Computed values

| formula | space group | measured | theory | remark | E_form [eV/atom] |
|---|---|---|---|---|---|
| monoclinic C7Cl5N | No. 7 | - | rVV10 | - | 0.03 |
| tetragonal MoRh4Cu | No. 97 | - | LDA | doubtful: it includes the strain energy of another functional's geometry | 0.22 |
| tetragonal Sr2Cu2MgO2Se2 | No. 139 | - | PBEsol | - | -1.74 |
| orthorhombic Ru2AgCu3 | No. 38 | - | LDA | doubtful: it includes the strain energy of another functional's geometry | 0.48 |
| cubic Ti3SiC | No. 221 | - | r2SCAN | - | -0.67 |
| SrIn4As2 | C2/m | - | PBEsol | - | -0.27 |
| SnPt4S7Se3 | P3m1 | - | r2SCAN+rVV10 | - | -0.48 |
| SrMnNiGe2 | C2 | - | HSE06 | doubtful: it includes the strain energy of another functional's geometry | -0.29 |
| cubic MnRuRhGe | No. 216 | - | r2SCAN | - | -0.45 |
| monoclinic Cd2Sn3O8 | No. 12 | - | r2SCAN | - | -1.68 |
| tetragonal BaSr2MgSb2O | No. 107 | - | r2SCAN | - | -1.53 |
| trigonal BaRhO6I | No. 149 | - | PBEsol | doubtful: two programs disagree under PBEsol | -1.16 |
| orthorhombic Co3Ir | No. 71 | - | TM | doubtful: it includes the strain energy of another functional's geometry | 0.11 |
| Al8Pb | I4/mmm | - | PBEsol+D3(BJ) | - | 0.13 |
| Tl4SnSe8 | R3m | - | r2SCAN-L | doubtful: it includes the strain energy of another functional's geometry | -0.19 |
| In3Ga2As2Sb3 | C2 | - | r2SCAN | - | -0.30 |
| rhombohedral LaCuSe3 | No. 167 | - | LAK | doubtful: it includes the strain energy of another functional's geometry | -1.07 |
| monoclinic Sr4GeSeI2 | No. 10 | - | r2SCAN+D3(BJ) | - | -1.71 |
| monoclinic Zn6S5Te | No. 5 | - | r2SCAN | - | -0.89 |
| tetragonal Co7GeSi6 | No. 123 | - | r2SCAN | doubtful: it includes the strain energy of another functional's geometry | -0.29 |
| hexagonal ZrRuSi | No. 189 | - | PBEsol | - | -0.98 |
| rutile-type IrO2 | - | formation enthalpy = -240.2 kJ/mol, or -0.8298 eV/atom | r2SCAN | doubtful | -0.94 |
| orthorhombic K2O | No. 62 | K2O (anti-fluorite, Fm-3m): formation enthalpy = -86.4 kcal/mol (298 K) | AM05 | doubtful: it includes the strain energy of another functional's geometry | -1.09 |
| tetragonal Ti2AuNiCu2In2 | No. 115 | - | AM05 | doubtful: it includes the strain energy of another functional's geometry | -0.24 |